Computed values

In-Ga-Zn oxide (amorphous, 1:3:6 metal atomic ratio), Ga atom (bonded to 4 O; 3.59 Å from the defect) at interstitial H (charge -1; as H on metal; nearest metals Zn at 1.7 Å, Ga at 1.9 Å, Zn at 2.1 Å, Ga at 2.4 Å and Zn at 2.9 Å) | HSE06 on r2SCAN geometries (remark: such values missed their lab check; a learned potential made the glass; usually not the lowest form at this charge) | quadrupole coupling C_Q of ⁷¹Ga: -9.6 MHz
isolated Pd adatom at the A-type step (square microfacet) of Pt(111) | PBEsol | energy at the step's foot relative to the terrace: -0.880 eV
rutile (TiO2), H_i-H_i associate, charge 0, spin 1, about C1 symmetry, nucleus: Ti with 6 O at 1.99 to 2.04 Å, 7.49 Å from the atom with the most spin | r2SCAN on HSE06 geometries (remark: not checked against measurements) | quadrupole coupling eQVzz/h of ⁴⁷Ti: 12.9 MHz
aqueous cleavage of the Si-O bond of SiF-O at a corner of the prism Si6O9, on the edge between its two triangles, whose other corners bear H (a cluster model of SiO2) by F⁻, plus 3 explicit H2O, etchant conc. 1 M, proceeding associatively | ωB97M-V/C-PCM//B3LYP-D4 (remark: this method missed its lab check; the change with temperature is unreliable) | log10 of the Eyring rate per bond in s⁻¹ (80 °C, 1 mol/L of etchant): 3.5
first intermediate in the aqueous cleavage of the Si-Si bond of Si(OH)3-SiH2SiH3 (a cluster model of silicon) by HF, 3 further explicit waters, etchant at 1 mol/L, associative path; at this point: adduct | ωB97M-V/SMD//B3LYP-D4 | Si-Si Wiberg bond order (bond to the leaving group): 0.86 | intrinsic atomic orbital charge on the central Si: 1.57 e | intrinsic atomic orbital charge on the leaving Si: 0.09 e | Si-F Wiberg bond order (new bond): 0.46
H2O* → OH* + H* on EtCp-precovered Mo(110) (2.3 EtCp/nm²), 1.75 nm² surface supercell | rev-vdW-DF2 (remark: this method missed its lab check on clean surfaces' barriers) | activation barrier from the adsorbed reactant: 0.22 eV | reverse activation barrier from the separately adsorbed products: 1.80 eV
shorted metal-ferroelectric-metal structure of Pca2_1 Hf0.5Zr0.5O2(001) with W(110) as top and bottom electrodes, 8 cation planes thick, ordered alloy, bcc W strained to fit the film, abrupt single-domain model, polarization counted from cubic fluorite, with Ta in place of the metal of the electrode's first plane at its top interface, polarized toward the top interface, planes counted from the interface that the polarization points away from | r2SCAN+rVV10 (remark: not checked against measurements) | mean cation Bader charge in cation plane 1: 2.44 e | mean cation Bader charge in cation plane 2: 2.67 e | mean cation Bader charge in cation plane 3: 2.67 e | mean cation Bader charge in cation plane 4: 2.67 e | mean cation Bader charge in cation plane 5: 2.67 e | mean cation Bader charge in cation plane 6: 2.67 e
In-Ga-Zn oxide (amorphous, 1:3:2 metal atomic ratio), In atom (bonded to 6 O; 2.98 Å from the defect) at interstitial H (charge -1; as a hydroxyl; nearest metals Zn at 2.3 Å, Zn at 2.4 Å, Ga at 2.6 Å, In at 2.6 Å and In at 3.0 Å) | HSE06 on r2SCAN geometries (remark: such values missed their lab check, which had only other elements; a learned potential made the glass; metals trap two of the electrons, and in HSE06 such forms are almost never as stable as charge +1) | quadrupole coupling C_Q of ¹¹⁵In: -118 MHz
hydrolytic cleavage of the Si-C bond in aqueous Si(CH3)(OH)2-CH3 (a cluster representing a low-k OSG dielectric), dissociative (D) path, 3 added explicit waters, pure H2O | ωB97M-V/C-PCM//B3LYP-D4 (remark: this method missed its lab check) | Gibbs energy of the reactant complex relative to the separated reactants (25 °C): 9.2 kJ/mol | Gibbs energy of the first transition state relative to the separated reactants (Si-C breaks and 3 H transfers, 25 °C): 208.7 kJ/mol | Gibbs energy of the intermediate relative to the separated reactants (with the bond broken and nothing in its place, 25 °C): 112.2 kJ/mol | Gibbs energy of the product complex relative to the separated reactants (25 °C): -82.5 kJ/mol
cubic Y2O3 (#206), Zr_Y-F_O associate, charge -1, spin 1/2, on the Y site with 6 O at a mean 2.28 Å, about C1 symmetry, nucleus: Zr with 5 O at 2.07 to 2.44 Å, part of the defect, 3.94 Å from the atom with the most spin | HSE06 | net spin on the atom (in its Voronoi cell): 0.004 electrons | net d spin on the atom (in its PAW sphere): 0.003 electrons
baddeleyite-type HfO2, H_i-Ta_Hf associate, charge -1, spin 1/2, about C1 symmetry, nucleus: Ta with 1 H at 1.79 Å and 7 O at 2.07 to 2.31 Å, part of the defect and with the most spin | PBEsol on HSE06 geometries (remark: transition-metal guests' couplings missed their lab check; much of the isotropic part may be the PAW potential's error; the PAW potential made test molecules' isotropic parts too large; the orbital term is left out, and may be large; the isotropic part lacks core polarization) | isotropic ¹⁸¹Ta hyperfine coupling a: -305 MHz
formation of AlH(CH3)* and CH3* from AlH(CH3)2* on the Al/Ir-terminated (110) facet of IrAl already carrying 15.6 Ir adatoms per nm², 1.02 nm² surface supercell | r2SCAN+rVV10//rev-vdW-DF2 (remark: the same calculation in rev-vdW-DF2 missed its lab check on clean surfaces' barriers; a bond is so stretched that an adsorbate may be little more than its pieces; an adsorbed state may be short-lived; further bonds break past the saddle) | reverse activation barrier from the separately adsorbed products: 1.08 eV